DFT-PBE predicts that orthorhombic SnZr2SrBa2O9 (Cmmm) (remark: doubtful) has a hole mass (harmonic mean over directions) of 1.264 m_e.